Calculated properties

Within PBEsol+SOC, Zr<sub>5</sub>SiSb<sub>3</sub> in P6<sub>3</sub>/mcm is found to have a resistivity ρ<sub>a</sub> at T = 300 K of 73 μΩ·cm and a ρ (I ∥ c) at 300 K of 40 μΩ·cm.
ScTeS in Cmcm was studied in r²SCAN, where its resistivity ρ<sub>a</sub> at T = 300 K equals 190 μΩ·cm, its electrical resistivity along the b axis at 300 K equals 160 μΩ·cm and its ρ (I ∥ c) at 300 K equals 14 μΩ·cm.
LaMg4Cu in P-62m was studied in r²SCAN, where its resistivity ρ<sub>a</sub> at T = 300 K equals 76 μΩ·cm and its ρ (I ∥ c) at 300 K equals 19 μΩ·cm.
Within r²SCAN, PrCuIn in P-62m is found to have a resistivity ρ<sub>a</sub> at T = 300 K of 90 μΩ·cm and a ρ (I ∥ c) at 300 K of 44 μΩ·cm.
Within r²SCAN, IrB in Cmcm is found to have a resistivity ρ<sub>a</sub> at T = 300 K of 8.6 μΩ·cm, an electrical resistivity along the b axis at 300 K of 16 μΩ·cm and a ρ (I ∥ c) at 300 K of 10 μΩ·cm.
Within r²SCAN, La<sub>2</sub>Zn<sub>7</sub>In in P-4m2 is found to have a resistivity ρ<sub>a</sub> at T = 300 K of 32 μΩ·cm and a ρ (I ∥ c) at 300 K of 50 μΩ·cm.
Mg<sub>6</sub>Al<sub>7</sub> in R-3m was studied in r²SCAN, where its resistivity ρ<sub>a</sub> at T = 300 K equals 8.3 μΩ·cm and its ρ (I ∥ c) at 300 K equals 15 μΩ·cm.
Within r²SCAN, Sc<sub>3</sub>PtGa<sub>5</sub> in P-62m is found to have a resistivity ρ<sub>a</sub> at T = 300 K of 36 μΩ·cm and a ρ (I ∥ c) at 300 K of 19 μΩ·cm.
Ti<sub>2</sub>ZnGa<sub>3</sub> in Cmmm was studied in r²SCAN, where its resistivity ρ<sub>a</sub> at T = 300 K equals 11 μΩ·cm, its electrical resistivity along the b axis at 300 K equals 16 μΩ·cm and its ρ (I ∥ c) at 300 K equals 22 μΩ·cm.
Within r²SCAN, CaSi<sub>3</sub> in I4/mmm is found to have a resistivity ρ<sub>a</sub> at T = 300 K of 22 μΩ·cm and a ρ (I ∥ c) at 300 K of 69 μΩ·cm.
η-TiNi3 in P63/mmc was studied in r²SCAN, where its resistivity ρ<sub>a</sub> at T = 300 K equals 25 μΩ·cm and its ρ (I ∥ c) at 300 K equals 20 μΩ·cm.
TiCu<sub>2</sub>P<sub>2</sub> in P-3m1 was studied in r²SCAN, where its resistivity ρ<sub>a</sub> at T = 300 K equals 38 μΩ·cm and its ρ (I ∥ c) at 300 K equals 20 μΩ·cm.
GdIr3B2 in P6/mmm was studied in PBEsol, where its resistivity ρ<sub>a</sub> at T = 300 K equals 76 μΩ·cm and its ρ (I ∥ c) at 300 K equals 22 μΩ·cm.
Within r²SCAN, YbCdPb in P-62m is found to have a resistivity ρ<sub>a</sub> at T = 300 K of 94 μΩ·cm and a ρ (I ∥ c) at 300 K of 51 μΩ·cm.
Within r²SCAN, Rh<sub>6</sub>Sn<sub>5</sub>B<sub>2</sub> in P-62m is found to have a resistivity ρ<sub>a</sub> at T = 300 K of 20 μΩ·cm and a ρ (I ∥ c) at 300 K of 18 μΩ·cm.
Within r²SCAN, Nb<sub>3</sub>Ru<sub>4</sub>Cu in I4/mmm is found to have a resistivity ρ<sub>a</sub> at T = 300 K of 31 μΩ·cm and a ρ (I ∥ c) at 300 K of 30 μΩ·cm.